r²SCAN run on N on O's site with added H near the interface of amorphous SiO2 on β-Ga2O3(-201), 3.1 Å into the β-Ga2O3 from interface 1 (remark: one site in one model; the passivant doesn't stay bonded at the defect; not checked against measurements) finished: binding energy with respect to atomic H (positive = exothermic binding), q = +1 → +1 = 4.29 eV, binding energy (positive if bound) relative to a free H atom (Fermi level at the VBM of β-Ga2O3) = 4.39 eV
HISS run on an O vacancy with added H near the interface of HfO2 on Ge(001), 0.4 Å into the amorphous HfO2 from interface 1, the upper (001) face of Ge against HfO2 (remark: one site in one model; the passivant doesn't stay bonded at the defect; includes a wider rearrangement of the stack; not checked against measurements) finished: binding energy relative to an isolated H atom with the Fermi level at Ge midgap (positive = bound) = 3.51 eV, E_bind (isolated H atom reference, E_F = E_CBM(Ge), > 0 if bound) = 3.05 eV
HSE06 run on F on N's site with added H near the interface of Si3N4 on the polar faces of GaN, 1.2 Å into the GaN from interface 1, the Ga face, (0001), of GaN against Si3N4 (remark: one site in one model; its depth differs with its charge; not checked against measurements) finished: binding energy with respect to atomic H (positive = exothermic binding), q = +2 → +2 = 1.63 eV, energy cost of removing the bound H as a free atom with the Fermi energy at the valence band edge E_v of GaN = 3.98 eV, H removal energy referenced to the free atom at E_F = (E_c + E_v)/2 of GaN (positive if bound) = 2.37 eV
HISS run on B at the Si site with added H near the interface of a HfO₂/SiO₂ bilayer on Si₀.₇₅Ge₀.₂₅(001) strained to match Si, 0.0 Å into the Si0.75Ge0.25 from interface 1, the upper (001) face of Si0.75Ge0.25 against SiO2 (remark: one site in one model; not checked against measurements) finished: binding energy with respect to atomic H (positive = exothermic binding), q = 0 → 0 = 3.26 eV, energy cost of removing the bound H as a free atom with the Fermi energy at the valence band edge E_v of Si₀.₇₅Ge₀.₂₅ = 3.26 eV, H removal energy referenced to the free atom at E_F = (E_c + E_v)/2 of Si₀.₇₅Ge₀.₂₅ (positive if bound) = 3.26 eV, energy released on binding a free H atom with the Fermi level at the bottom of the Si₀.₇₅Ge₀.₂₅ conduction band = 2.69 eV
HSE06 run on V_O with added H near the a-La₂O₃/a-SiO₂ interface, 2.4 Å into the amorphous La2O3 from interface 1 (remark: one site in one model; includes a wider rearrangement of the stack; not checked against measurements) finished: binding energy with respect to atomic H (positive = exothermic binding), q = -1 → -1 = 3.29 eV
r²SCAN run on Al replacing In, plus added H, near the interface of an amorphous HfO₂ layer on amorphous In₂O₃, 3.0 Å into the amorphous In2O3 from interface 1 (remark: one site in one model; its depth differs with its charge; not checked against measurements) finished: binding energy of H relative to a free H atom (positive if bound), Fermi level at the VBM of amorphous In₂O₃ = 4.91 eV, binding energy E_b referenced to an isolated H atom, positive for a bound state, for the Fermi level at the middle of the amorphous In₂O₃ band gap = 4.35 eV
HISS run on N replacing O, plus added H, near the interface of an amorphous HfO₂ layer on amorphous In₃GaZn₂O₈, 0.5 Å into the amorphous In3GaZn2O8 from interface 1 (remark: one site in one model; includes a wider rearrangement of the stack; its depth differs with its charge; the passivant doesn't stay bonded at the defect; a nearby site is lower; a lower state of another sort isn't counted; not checked against measurements) finished: binding energy with respect to atomic H (positive = exothermic binding), q = +4 → +4 = 3.66 eV
HSE06 run on regular Ge-Ge bond with an added H atom near the GeO₂/Ge(001) interface, 1.1 Å into the Ge from interface 1 (remark: one site in one model; the passivant doesn't stay bonded at the defect; the defect moves or rebonds away from this site; includes a wider rearrangement of the stack; not checked against measurements) finished: binding energy with respect to atomic H (positive = exothermic binding), q = 0 → 0 = 1.99 eV, binding energy relative to an isolated H atom with the Fermi level at Ge midgap (positive = bound) = 2.25 eV, E_bind (isolated H atom reference, E_F = E_CBM(Ge), > 0 if bound) = 2.58 eV
r²SCAN run on W on Zn's site with added H near the interface of amorphous Al2O3 on amorphous InGaZn4O7, 6.9 Å into the amorphous InGaZn4O7 from interface 1 (remark: one site in one model; not checked against measurements) finished: binding energy with respect to atomic H (positive = exothermic binding), q = +4 → +4 = 1.76 eV, binding energy of H relative to a free H atom (positive if bound), Fermi level at the VBM of amorphous InGaZn₄O₇ = 3.50 eV, binding energy E_b referenced to an isolated H atom, positive for a bound state, for the Fermi level at the middle of the amorphous InGaZn₄O₇ band gap = 2.84 eV, binding energy of H relative to a free H atom (positive if bound), Fermi level at the CBM of amorphous InGaZn₄O₇ = 2.18 eV
r²SCAN run on an O vacancy with added H near the interface of monoclinic HfO2(001) on amorphous SiO2, 0.6 Å into the amorphous SiO2 from interface 1 (remark: one site in one model; its rebonding leaves an atom further out short of a bond; not checked against measurements) finished: binding energy with respect to atomic H (positive = exothermic binding), q = -1 → -1 = 3.04 eV, binding energy (positive if bound) relative to a free H atom (Fermi level at the CBM of monoclinic HfO2) = 2.88 eV
r²SCAN run on vacant N site with H introduced at the defect near the boundary between Si₃N₄ and (001)-oriented Si, 3.7 Å into the amorphous Si3N4 from interface 1 (remark: one site in one model; not checked against measurements) finished: binding energy with respect to atomic H (positive = exothermic binding), q = 0 → 0 = 3.09 eV, binding energy with respect to atomic H (positive = exothermic binding), q = -1 → -1 = 1.53 eV, BE relative to gas-phase atomic H (E_F − E_V = 0 in Si, positive = favorable binding) = 2.93 eV, binding energy relative to an isolated H atom with the Fermi level at Si midgap (positive = bound) = 3.09 eV, E_bind (isolated H atom reference, E_F = E_CBM(Si), > 0 if bound) = 2.84 eV
HISS run on N dangling bond plus added H (two Si back-bonds) near the Si₃N₄/Al₀.₂₅Ga₀.₇₅N polar-face interfaces, 5.4 Å into the amorphous Si3N4 from interface 1, the metal face, (0001), of Al0.25Ga0.75N against Si3N4 (remark: one site in one model; a lower structure may be missing; a form with H as a separate proton is probably lower; not checked against measurements) finished: binding energy with respect to atomic H (positive = exothermic binding), q = 0 → 0 = 4.89 eV, energy cost of removing the bound H as a free atom with the Fermi energy at the valence band edge E_v of Al₀.₂₅Ga₀.₇₅N = 2.80 eV
HSE06 run on N replacing O, plus added H, near the interface of an amorphous HfO₂ layer on amorphous InGaZn₄O₇, 6.7 Å into the amorphous InGaZn4O7 from interface 1 (remark: one site in one model; includes a wider rearrangement of the stack; an unsure charge correction; its depth differs with its charge; the passivant doesn't stay bonded at the defect; not checked against measurements) finished: binding energy with respect to atomic H (positive = exothermic binding), q = +5 → +5 = 3.34 eV, binding energy with respect to atomic H (positive = exothermic binding), q = +4 → +4 = 2.21 eV, binding energy of H relative to a free H atom (positive if bound), Fermi level at the VBM of amorphous InGaZn₄O₇ = 5.57 eV, binding energy E_b referenced to an isolated H atom, positive for a bound state, for the Fermi level at the middle of the amorphous InGaZn₄O₇ band gap = 4.33 eV
HSE06 run on N replacing O, plus added H, near the interface of an amorphous Al₂O₃ layer on amorphous InGaZnO₄, 6.5 Å into the amorphous InGaZnO4 from interface 1 (remark: one site in one model; the passivant doesn't stay bonded at the defect; not checked against measurements) finished: binding energy with respect to atomic H (positive = exothermic binding), q = 0 → 0 = 4.26 eV, binding energy of H relative to a free H atom (positive if bound), Fermi level at the CBM of amorphous InGaZnO₄ = 3.12 eV
HSE06 run on Mg on Ga's site with added H near the interface of Al2O3 on Al0.25Ga0.75N(0001), 3.5 Å into the Al0.25Ga0.75N from interface 1, the Ga face, (0001), of Al0.25Ga0.75N against Al2O3 (remark: one site in one model; its depth differs with its charge; not checked against measurements) finished: binding energy with respect to atomic H (positive = exothermic binding), q = 0 → 0 = 3.90 eV, energy cost of removing the bound H as a free atom with the Fermi energy at the valence band edge E_v of Al₀.₂₅Ga₀.₇₅N = 3.65 eV, H removal energy referenced to the free atom at E_F = (E_c + E_v)/2 of Al₀.₂₅Ga₀.₇₅N (positive if bound) = 2.60 eV, energy released on binding a free H atom with the Fermi level at the bottom of the Al₀.₂₅Ga₀.₇₅N conduction band = 0.74 eV
HISS run on N on O's site with added H near the interface of amorphous Al2O3 on bixbyite In2O3(001), 7.2 Å into the bixbyite In2O3 from interface 1 (remark: one site in one model; the defect moves or rebonds away from this site; an unsure charge correction; the passivant doesn't stay bonded at the defect; includes a wider rearrangement of the stack; its depth differs with its charge; not checked against measurements) finished: binding energy with respect to atomic H (positive = exothermic binding), q = +5 → +5 = 4.68 eV, binding energy relative to an isolated H atom with the Fermi level at midgap of bixbyite In₂O₃ (positive = bound) = 3.87 eV
r²SCAN run on N_O with an additional H near the a-SiO₂/a-InGaZnO₄ interface, model 2, 6.4 Å into the amorphous InGaZnO4 from interface 1 (remark: one site in one model; a nearby site is lower; a lower state of another sort isn't counted; includes a wider rearrangement of the stack; not checked against measurements) finished: binding energy with respect to atomic H (positive = exothermic binding), q = +1 → +1 = 3.86 eV
HISS run on Ga DB (N_3 back-bonds) with added H, SiO₂ on polar GaN, near-interface, 0.6 Å into the GaN from interface 1, the Ga face, (0001), of GaN against SiO2 (remark: one site in one model; a lower structure may be missing; not checked against measurements) finished: H removal energy referenced to the free atom at E_F = (E_c + E_v)/2 of GaN (positive if bound) = 2.04 eV, energy released on binding a free H atom with the Fermi level at the bottom of the GaN conduction band = 3.42 eV
HISS run on In_Si–H near the SiO₂-on-Si(001) interface, model 3, 3.4 Å into the Si from interface 1 (remark: one site in one model; not checked against measurements) finished: binding energy with respect to atomic H (positive = exothermic binding), q = 0 → 0 = 2.68 eV, BE relative to gas-phase atomic H (E_F − E_V = 0 in Si, positive = favorable binding) = 2.68 eV, binding energy relative to an isolated H atom with the Fermi level at Si midgap (positive = bound) = 2.16 eV, E_bind (isolated H atom reference, E_F = E_CBM(Si), > 0 if bound) = 1.46 eV
r²SCAN run on V_O with added H near the a-HfO₂/a-InGa₃Zn₂O₈ interface, 2.0 Å into the amorphous HfO2 from interface 1 (remark: one site in one model; includes a wider rearrangement of the stack; a lower structure may be missing; the passivant doesn't stay bonded at the defect; its depth differs with its charge; not checked against measurements) finished: binding energy of H relative to a free H atom (positive if bound), Fermi level at the VBM of amorphous InGa₃Zn₂O₈ = 4.67 eV, binding energy E_b referenced to an isolated H atom, positive for a bound state, for the Fermi level at the middle of the amorphous InGa₃Zn₂O₈ band gap = 3.82 eV, binding energy of H relative to a free H atom (positive if bound), Fermi level at the CBM of amorphous InGa₃Zn₂O₈ = 2.96 eV
HSE06 run on vacant O site with H introduced at the defect near the boundary between HfO₂ and (001)-oriented Si, 6.5 Å into the amorphous HfO2 from interface 1, the upper (001) face of Si against HfO2 (remark: one site in one model; a lower structure may be missing; not checked against measurements) finished: BE relative to gas-phase atomic H (E_F − E_V = 0 in Si, positive = favorable binding) = 2.81 eV, binding energy relative to an isolated H atom with the Fermi level at Si midgap (positive = bound) = 3.37 eV
HISS run on P_Si + H near the 4H-SiC/SiO₂ interface (polar faces), 5.8 Å into the 4H-SiC from interface 1, the Si face, (0001), of 4H-SiC against SiO2 (remark: one site in one model; not checked against measurements) finished: binding energy with respect to atomic H (positive = exothermic binding), q = +1 → +1 = -0.85 eV
r²SCAN run on Si on Ga's site with added H near the interface of pseudomorphic Al0.25Ga0.75N on GaN(0001), 4.2 Å into the Al0.25Ga0.75N from interface 1, the Ga face, (0001), of GaN against Al0.25Ga0.75N (remark: one site in one model; not checked against measurements) finished: energy released on binding a free H atom with the Fermi level at the bottom of the GaN conduction band = 0.96 eV
HISS run on vacant O site with H introduced at the defect near the boundary between Si₄O₅N₂ and (001)-oriented Si, 4.7 Å into the amorphous Si4O5N2 from interface 1 (remark: one site in one model; the defect moves or rebonds away from this site; its rebonding leaves an atom further out short of a bond; not checked against measurements) finished: binding energy with respect to atomic H (positive = exothermic binding), q = +1 → +1 = 3.31 eV, BE relative to gas-phase atomic H (E_F − E_V = 0 in Si, positive = favorable binding) = 3.31 eV, binding energy relative to an isolated H atom with the Fermi level at Si midgap (positive = bound) = 3.31 eV
HSE06 run on As on Ga's site with added H near the interface of Al2O3 on cation-terminated In0.5Ga0.5As(001), 0.6 Å into the In0.5Ga0.5As from interface 1, the upper cation-terminated (001) face of In0.5Ga0.5As against Al2O3 (remark: one site in one model; the passivant doesn't stay bonded at the defect; includes a wider rearrangement of the stack; not checked against measurements) finished: binding energy with respect to atomic H (positive = exothermic binding), q = +1 → +1 = 2.68 eV, energy cost of removing the bound H as a free atom with the Fermi energy at the valence band edge E_v of In₀.₅Ga₀.₅As = 2.16 eV, H removal energy referenced to the free atom at E_F = (E_c + E_v)/2 of In₀.₅Ga₀.₅As (positive if bound) = 2.42 eV, energy released on binding a free H atom with the Fermi level at the bottom of the In₀.₅Ga₀.₅As conduction band = 2.42 eV
r²SCAN run on N on Si's site with added H near the interface of SiO2 on Si0.75Ge0.25(001) strained to Si, 2.4 Å into the Si0.75Ge0.25 from interface 1 (remark: one site in one model; includes a wider rearrangement of the stack; not checked against measurements) finished: binding energy with respect to atomic H (positive = exothermic binding), q = +1 → +1 = 2.48 eV, binding energy with respect to atomic H (positive = exothermic binding), q = 0 → 0 = 2.58 eV, binding energy with respect to atomic H (positive = exothermic binding), q = -1 → -1 = 2.47 eV, energy cost of removing the bound H as a free atom with the Fermi energy at the valence band edge E_v of Si₀.₇₅Ge₀.₂₅ = 2.58 eV, H removal energy referenced to the free atom at E_F = (E_c + E_v)/2 of Si₀.₇₅Ge₀.₂₅ (positive if bound) = 2.58 eV, energy released on binding a free H atom with the Fermi level at the bottom of the Si₀.₇₅Ge₀.₂₅ conduction band = 2.47 eV
r²SCAN run on an O vacancy with added H near the interface of Al2O3 on Ge(001), 0.4 Å into the amorphous Al2O3 from interface 1, the upper (001) face of Ge against Al2O3 (remark: one site in one model; includes a wider rearrangement of the stack; not checked against measurements) finished: BE relative to gas-phase atomic H (E_F − E_V = 0 in Ge, positive = favorable binding) = 3.35 eV, binding energy relative to an isolated H atom with the Fermi level at Ge midgap (positive = bound) = 3.22 eV, E_bind (isolated H atom reference, E_F = E_CBM(Ge), > 0 if bound) = 3.09 eV
HSE06 run on Ge vacancy with added H near the interface of pseudomorphic Si0.5Ge0.5 on Si(001), 3.5 Å into the Si0.5Ge0.5 from interface 1 (remark: one site in one model; a nearby site is lower; a lower state of another sort isn't counted; not checked against measurements) finished: binding energy with respect to atomic H (positive = exothermic binding), q = 0 → 0 = 2.81 eV, energy cost of removing the bound H as a free atom with the Fermi energy at the valence band edge E_v of Si₀.₅Ge₀.₅ = 2.81 eV
r²SCAN run on complex of a Ga vacancy and added H near the a-HfO₂/a-InGaZnO₄ heterointerface, 1.0 Å into the amorphous InGaZnO4 from interface 1 (remark: one site in one model; the defect moves or rebonds away from this site; not checked against measurements) finished: binding energy with respect to atomic H (positive = exothermic binding), q = -2 → -2 = 4.82 eV
HISS run on O dangling bond (backed by one Si) with added H near the interface of amorphous SiO2 on monolayer MoS2, 3.4 Å into the amorphous SiO2 from interface 2 (remark: one site in one model; a lower structure may be missing; the same calculation in HSE06 missed its lab check) finished: binding energy with respect to atomic H (positive = exothermic binding), q = 0 → 0 = 5.50 eV, energy released on binding a free H atom, Fermi level at the valence band maximum of monolayer MoS₂ = 5.50 eV, E_bind (free H atom reference, >0 = bound), E_F at midgap of single-layer MoS₂ = 5.47 eV, H binding energy vs. the free atom, positive when bound, E_F at the 1L-MoS₂ CBM = 4.40 eV
HSE06 run on N vacancy with added H near the Al₂O₃/GaN(0001) interface, 0.9 Å into the GaN from interface 2, the N face, (000-1), of GaN against Al2O3 (remark: one site in one model; not checked against measurements) finished: binding energy with respect to atomic H (positive = exothermic binding), q = 0 → 0 = 2.38 eV
HSE06 run on N replacing O, plus added H, near the interface of an amorphous Al₂O₃ layer on amorphous In₃GaZn₂O₈, 6.9 Å into the amorphous In3GaZn2O8 from interface 1 (remark: one site in one model; includes a wider rearrangement of the stack; not checked against measurements) finished: binding energy with respect to atomic H (positive = exothermic binding), q = +3 → +3 = 3.22 eV, binding energy with respect to atomic H (positive = exothermic binding), q = +1 → +1 = 3.68 eV